Ge5Se6 (C2/m) by DFT-r2SCAN => formation energy -0.15 eV/atom
m-Al13Co4 (C2/m), B interstitial (B_{i}) by DFT-r2SCAN => binding energy of one added B atom -1.55 eV, volume that one added B atom takes up 2.1 Å³, change of the cell's net moment with one B atom added 0.00 μB
NaNiZr (Cmcm), neutral Ni-site vacancy (VNi) by DFT-r2SCAN => change of the net moment by a vacancy 0.14 μB
N40PbSi29 (Pm) by DFT-r2SCAN => volume 10.6 Å³/atom
BiIn4Te2 (I41/amd), (100) surface plane by r2SCAN+rVV10 => surface energy 0.38 J/m2
CaGa2S4 (P21/c), P incorporated on the S sublattice (PS) by the study of a defect (r2SCAN, along one configuration coordinate) => width of the defect's emission band at half its height, at 300 K 0.39 eV, defect's Huang-Rhys factor 14.3
Au2Pd5Sb (I4/mmm) by DFT-r2SCAN => bulk modulus 166 GPa
AgZn3GaS5 (P1) by r2SCAN+rVV10 => formation energy -0.82 eV/atom
Al2SnTi5 (I4/mmm), (114) surface plane by DFT-r2SCAN => work function 4.24 eV
A15 Mo3Si (Pm-3n), (210) surface plane by DFT-r2SCAN => surface energy 2.90 J/m2
Sc4C3 (I-43d), interstitial Co by DFT-r2SCAN => volume that one added Co atom takes up 20.1 Å³, change of the cell's net moment with one Co atom added 1 μB
MoNb2O8 (P1) by DFT-r2SCAN => density 4.39 g/cm³, energy above competing phases 14 meV/atom, cohesive energy 6.33 eV/atom
O6Sr3W (R-3), (11-20) surface plane by band alignment (HSE06, as a correction to r2SCAN+rVV10) (remark: from the mean of two faces 0.7 eV apart; about 0.3 eV more on a face of like energy) => barrier for electrons from CdTe by HSE06 at the most stable face 3.43 eV
BiCoO5P (P21/c) by r2SCAN+U => shear modulus 45 GPa, Young's modulus 115 GPa
ilmenite-type CuO3V (R-3), Sc incorporated on the vanadium sublattice (Sc_{V}) by r2SCAN, against HSE06's band edges => defect's deepest level, from the nearer band edge 0.22 eV
BeGeAsP (Cc), (010) surface, sites: 1 by RPA, on RPBE's structures => adsorption energy of CO in the RPA -0.45 eV
BiSbTe3 (P2/m) by DFT-HSE06 => computed band gap 0.64 eV
Pd3Te (I-4), (110) surface plane by DFT-r2SCAN => work function 4.58 eV
FeN2 (Pnnm) by r2SCAN, by a search for non-collinear orders => net moment with spins free to turn 1.88 μB per formula unit
N4SiSnZn2 (Pmn21), In incorporated on the Sn sublattice (InSn) by the study of a defect (r2SCAN, against HSE06's band edges, with one trapped carrier's self-interaction removed) => defect's formation energy in mid-gap, under the growth that favours it 0.75 eV
bixbyite In2O3 by DFT-HSE06 => computed least direct gap 2.60 eV [lab value: band gap = 2.8 eV (cubic, direct)]
Ge16LiO48SbZn14 (R3), treated as non-magnetic by r2SCANh => volume 9.9 Å³/atom
cubic Na3PSe4 by DFT-r2SCAN => density 3.56 g/cm³, energy above competing phases -20 meV/atom, cohesive energy 3.01 eV/atom
F3Fe (Fd-3m) by r2SCAN+U => formation energy -2.61 eV/atom [lab value: F3Fe (trigonal, R-3c): formation enthalpy = -1042 kJ/mol]